Calculated properties

HSE06 on r2SCAN geometries run on amorphous Ga-Zn-O with Ga:Zn = 5:1, Ga atom (neighbours O at 1.81, 1.82, 1.83 and 1.88 Å; nearest metal Ga at 2.97 Å; 2.27 Å from the defect) at an O vacancy holding one H (charge 0; as H on metal; the missing O was bonded to 3 Ga; nearest metals Ga at 1.8 Å, Ga at 1.9 Å, Ga at 2.3 Å, Ga at 2.9 Å and Ga at 3.3 Å) (remark: a learned potential made the glass; this form is never the stable one in HSE06) finished: s contribution to the local spin moment in the PAW sphere = 0.005 electrons, p-projected spin density integrated over the atomic PAW sphere = 0.005 electrons, d contribution to the atomic spin moment inside the PAW sphere = 0.001 electrons
rev-vdW-DF2 run on AlCl2I(a) → AlClI(a) + Cl(a) on RhAl(110)-Al/Rh (remark: this method missed its lab check; the saddle has no imaginary mode on a rigid slab; the top lies below the separated reactants or products) finished: TS energy vs. gas-phase reactant = -2.38 eV
HSE06 on r2SCAN geometries run on amorphous InGaZnO4 (a-InGaZnO4), Ga atom (bonded to 4 O; to 5 O without the defect; 2.27 Å from the defect) at an O vacancy holding one H (charge +1; as H on metal; the missing O was bonded to 3 In and 1 Ga; nearest metals In at 2.2 Å, Ga at 2.3 Å, In at 2.3 Å, In at 2.7 Å and Ga at 3.6 Å) (remark: such values missed their lab check; a learned potential made the glass) finished: gallium-71 quadrupolar coupling C_Q = 3.7 MHz
PBEsol ΔSCF on r2SCAN+rVV10 geometries run on bare RuAl(110), C atom (bonded to 2 F and C, and to Ru of the surface; one of 2 alike) of intact adsorbed hexafluorobutadiene, coverage 1.00 per nm² (remark: its lab check passed, but had no case like this; at best metastable, as a reacted form is lower) finished: binding energy E_b of the carbon 1s level with respect to the Fermi energy after calibration to one experimental line = 287.72 eV
GGA-PBEsol run on scandium-doped ZrO2, monoclinic P21/c polymorph, 18.8% cation-site substitution, 4.69% of O sites vacant as compensation, zero pressure, one Zr26Sc6O61 SQS (remark: not checked against measurements) finished: theoretical VBM–CBM gap (counting any defect levels) = 3.69 eV
r2SCAN-D4//ωB97X-D3(BJ) run on gas-phase reaction SiCl(CH3)3 + SiH3NHSiH3 → Si(CH3)3(N(SiH3)2) + HCl, second reactant: a molecular model of an imide bridge; surface modeled: silicon nitride (remark: not checked against measurements) finished: ΔH_rxn at 298 K = 39.8 kJ mol⁻¹
RPBE//rev-vdW-DF2 run on Co(cyclo[CCHCHCHCH])(CO)2 adsorbed on Co/Si-terminated CoSi2(110) (remark: the same calculation in rev-vdW-DF2 missed its lab check) finished: formation energy ΔE_f with respect to solid cobalt and gaseous CH4, H2O and H2 = 9.97 eV
r2SCAN+rVV10 run on Hf0.5Zr0.5O2 + 9.38 at.% Y + 9.38 at.% P (cation basis), orthorhombic Pbca, antipolar, zero pressure, one Hf13Zr13Y3P3O64 SQS (remark: not checked against measurements; a more distorted form of the stress-free monoclinic phase is lower) finished: total energy relative to monoclinic = 33.9 meV per formula unit
LDA run on wurtzite AlN with Zn on 18.8% of the cation sites and compensating vacancies on 6.25% of the N sites, stress-free, one quasi-random Al39Zn9N45 cell (remark: not checked against measurements) finished: a-axis length = 3.131 Å, c = 5.000 Å
HSE06 on r2SCAN+rVV10 geometries run on 4H phase of LaYbO3, fully optimized at 0 GPa (remark: not checked against measurements; the 4H hexagonal cell is probably only metastable; the 4H hexagonal cell's phonons weren't tested) finished: E_rel (perovskite reference) = 561.8 meV per formula unit
a collision-limit estimate on CCSD(T)//PBE0-D3(BJ) run on the gas-phase reaction Co(MeCp)2 → Co(MeCp) + MeCp (remark: not checked against measurements; a ground state's spin is unsure; a large T1 diagnostic; the program warned about an electronic state) finished: log10 of the upper-bound first-order rate constant (s⁻¹) in the high-pressure limit at 200 °C = -27.4, log10 of the upper-bound first-order rate constant (s⁻¹) in the high-pressure limit at 300 °C = -19.1, log10 of the upper-bound first-order rate constant (s⁻¹) in the high-pressure limit at 400 °C = -13.2
PBEsol on rescaled r2SCAN geometries run on Cu (Fm-3m), W-Cl pair (W on Cu's site and Cl on Cu's site), 108-site supercell (remark: not checked against measurements; only an order of magnitude, with no vibrational entropy) finished: base-10 logarithm of the mass-action constant for pair formation at 100 °C (dilute solution, concentrations per host atom) = 2.8, base-10 logarithm of the mass-action constant for pair formation at 400 °C (dilute solution, concentrations per host atom) = 2.3
HSE06-D3(BJ)//r2SCAN+rVV10 run on H-terminated Si(001)-(2×1) under +3.0% biaxial strain, reaction SiCl2(g) + H* → SiHCl2* (insertion in a surface bond) at a surface Si atom, 2.51 nm² simulation cell (remark: not checked against measurements) finished: adsorption energy of the reactant before it reacts (negative values mean binding) = -0.98 eV, E(product) − E(separated reactants) = -2.19 eV
rev-vdW-DF2 run on TMI on a clean Al(111) surface, coverage 0.91 per nm², reacted: split into InC2H6 (on Al) and CH3 (on Al), 1 In-C bond opened (remark: the same calculation in r2SCAN+rVV10 missed its lab check; other products may be lower) finished: energy of reactive adsorption from the gas phase, negative for exothermic adsorption = -1.17 eV
rev-vdW-DF2 run on an adatom of Zr on free-standing monolayer 2H-MoS2 (remark: the same atoms are lower as another defect; not checked against measurements) finished: binding energy of the free neutral atom to the sheet (positive if bound) = 3.42 eV
HSE06 run on wurtzite Al0.67Sc0.33N alloyed with Zn and Ti at 2.08% and 2.08% of the cation sites, respectively, no applied stress, one SQS realization with cell contents Al30Sc16TiZnN48, uniformly poled (one domain) (remark: not checked against measurements) finished: elastic constant C11 = 310 GPa, elastic constant C12 = 150 GPa, elastic constant C13 = 133 GPa, elastic constant C33 = 199 GPa, elastic constant C44 = 103 GPa
r²SCAN run on polar orthorhombic (Pca21) HfO2, (001) film, equibiaxial strain +1%, single domain, long axis labelled 1, polarization axis labelled 3 with its sense taken from the fluorite parent (remark: not checked against measurements) finished: 33 component of the piezoelectric stress tensor e = -1.62 C m⁻², 31 component of the piezoelectric stress tensor e = -2.45 C m⁻², 32 component of the piezoelectric stress tensor e = -1.59 C m⁻², 15 component of the piezoelectric stress tensor e = -0.45 C m⁻², 24 component of the piezoelectric stress tensor e = 0.54 C m⁻²
r²SCAN run on a-In-Ga-Zn-O (In:Ga:Zn = 1:1:2) containing an O_i defect, site relaxing to an O–O peroxide dimer in the 0 charge state, with two Ga neighbors at 1.89 and 1.97 Å on one end, Zn at 2.10 Å and In at 2.14 Å on the other (remark: a learned potential made the glass; not checked against measurements, and a related check on crystals missed; the RPA puts such levels lower in energy; one site in one model; includes a lasting rearrangement of the glass) finished: (0/2-) thermodynamic transition level below the conduction band edge = 0.92 eV
LAK on r2SCAN geometries run on amorphous In-Zn oxide (In:Zn = 1:1), O atom (bonded to 3 In and 1 Zn; 3.15 Å from the defect) at an O vacancy (charge 0; the missing O was bonded to 3 In and 1 Zn; nearest metals Zn at 1.8 Å, In at 2.0 Å, In at 2.5 Å, In at 2.7 Å and Zn at 2.8 Å) (remark: such values missed their lab check; a learned potential made the glass) finished: nuclear quadrupole coupling constant C_Q of ¹⁷O = -2.54 MHz
PBE0-D3(BJ) on r2SCAN+rVV10 geometries run on hydrogenated amorphous silicon carbonitride (SiCN:H) with 39% H (modelled as Si36N22C28H54), reaction Si-N + H2 → Si-H + H-N of one molecule with one Si-N bond, mean over 3 typical bonds (remark: barely checked against measurements; the glass is a bond-switching model; probably about 0.2 eV too low, to judge by coupled cluster on molecules; at some sites a higher saddle may lie on the way) finished: TS energy (relative to the isolated molecule and bare glass) = 2.29 eV, activation energy E_a from the lowest-energy pre-reaction state at the bond = 2.38 eV
GGA-PBEsol run on wurtzite AlN alloyed with Li and Si at 12.5% and 25% of the cation sites, respectively, zero pressure, one Al30Si12Li6N48 SQS finished: v_L along c at constant D = 10.52 km s⁻¹
ωB97M-V//ωB97X-D3(BJ) run on loss of F⁻ from gaseous InF(OH)2⁻ to give In(OH)2 (remark: not checked against measurements) finished: dissociation energy at 0 K = 2.90 eV
RPBE//r2SCAN+rVV10 run on amorphous SiO2 with 4.1 F/nm², ligand transfer F* + SiCl4 → Cl* + SiFCl3, which hands Cl to a top Si atom (originally bonded to 3 O and 1 F), in-plane supercell area: 1.45 nm2 (remark: not checked against measurements; one patch of a glass that a learned potential made) finished: ΔE_ads before reaction (negative if bound) = 0.40 eV, reaction energy at infinite separation of both reactants and products = 0.06 eV, reaction energy with products still adsorbed, relative to the separated reactants = 1.71 eV, desorption energy of the volatile product = -1.65 eV
r2SCAN+rVV10 run on a shorted capacitor of wurtzite Al0.67Sc0.33N (0001) between Al(111) electrodes, 8 cation planes thick, ordered alloy with zigzag chains of the rarer cation, fcc Al strained to fit the film, abrupt single-domain model, with 2/3 N added for each outermost cation at its top interface, polarized toward the top interface (remark: not checked against measurements; an electrode reconstructed) finished: E_⊥ in the film (normal to the film plane, negative if opposing P) = 0.2 MV/cm
r²SCAN run on non-crystalline In–Ga–Zn oxide with [In]:[Ga]:[Zn] = 3:1:1, O atom (neighbours Ga at 1.90 Å (which has 4 O), Zn at 1.96 Å (3 O), Zn at 2.11 Å (5 O), In at 2.14 Å (5 O); 2.59 Å from the defect) at an O vacancy holding one H (charge +1; as H on metal; the missing O was bonded to 2 In and 2 Zn; nearest metals Zn at 2.0 Å, In at 2.1 Å, In at 2.4 Å, Zn at 2.6 Å and Zn at 3.1 Å) (remark: such values missed their lab check; a learned potential made the glass) finished: nuclear quadrupole coupling constant C_Q of ¹⁷O = 2.71 MHz, asymmetry η_Q of the quadrupole coupling tensor = 0.23
PBE0-D3(BJ) run on gaseous TaF5 finished: permanent dipole moment = 0.00 D, ε_HOMO = -12.26 eV, theoretical HOMO-LUMO gap = 9.85 eV, vibrational energy at 0 K = 29.4 kJ mol⁻¹, molar entropy in the standard state at 298 K = 350 J/(mol K)
ωB97M-V//ωB97X-D3(BJ) run on the gas-phase dissociation SeH(CF3)⁻ → SeH⁻ + CF3 (remark: not checked against measurements) finished: dissociation energy at 0 K = 0.84 eV
ωB97X-D3(BJ) run on transition state of the gas-phase reaction Hf(CH3O)3Cp + SiH3NHSiH3 → Hf(N(SiH3)2)(CH3O)2Cp + CH3OH, singlet path; second reactant: a molecular model of an imide bridge; surface modeled: silicon nitride finished: bond-forming H···O distance = 1.22 Å, Mayer bond index for the forming H-O bond = 0.47
HSE06 run on 4H-carborundum, I replacing C (IC), substitutional site 2b, coordination number 4 with Si ligands, mean bond length at the site 1.88 Å (remark: the host's gap may be too narrow) finished: (3+/2+) thermodynamic transition level above the valence band edge = 1.75 eV, (3+/2+) thermodynamic transition level below the conduction band edge = 1.38 eV, (0/-) thermodynamic transition level above the valence band edge = 2.75 eV, (0/-) thermodynamic transition level below the conduction band edge = 0.39 eV
r2SCAN+rVV10 run on wurtzite AlN alloyed with Mg and W at 25% and 8.33% of the cation sites, respectively, zero pressure, one Al32Mg12W4N48 SQS finished: effective coordination number around Al = 3.8, mean bond length at Al sites = 1.888 Å, effective coordination number around W = 3.9, mean bond length at W sites = 1.870 Å, effective coordination number around Mg = 3.8, mean bond length at Mg sites = 2.049 Å
PBEsol ΔSCF on r2SCAN+rVV10 geometries run on fully oxygen-covered TiN(111), with the O adatoms extending the N sublattice and a third of them carrying H, C atom (in C4H8O; bonded to H, C and O, and to O of the surface) of reacted butanal (turned into C4H9O2 (with OH from the slab, on Ti)), surface concentration Γ = 1.08 nm⁻² (remark: its lab check passed, but had no case like this; an idealized termination; other products may be lower) finished: binding energy E_b of the carbon 1s level with respect to the Fermi energy after calibration to one experimental line = 287.46 eV
r²SCAN run on amorphous In-Ga-Zn oxide (In:Ga:Zn = 2:2:1), O atom (bonded to 2 In and 2 Ga; 3.40 Å from the defect) at interstitial H (charge +1; as a hydroxyl; nearest metals Zn at 2.3 Å, Zn at 2.5 Å, In at 2.7 Å, Ga at 2.9 Å and Ga at 3.0 Å) (remark: such values missed their lab check; a learned potential made the glass; includes a lasting rearrangement of the glass) finished: nuclear quadrupole coupling constant C_Q of ¹⁷O = -2.17 MHz, asymmetry η_Q of the quadrupole coupling tensor = 0.37